Simulation summary

We ran r2SCAN meta-GGA on a Ga vacancy near the interface of Al2O3 on In0.5Ga0.5As(110) (1.0 Å into the In0.5Ga0.5As from interface 1, the upper (110) face of In0.5Ga0.5As against Al2O3, at a site bonded to 3 As + 1 O) (remark: one site in one model; one charge is only metastable; includes a wider rearrangement of the stack; the carrier is trapped on other atoms nearby; not converged with the cell's size; the same calculation in HSE06 missed its lab check) and found that its trap energy E_T − E_V for the -1/-2 transition, with respect to the In0.5Ga0.5As valence band is 0.86 eV.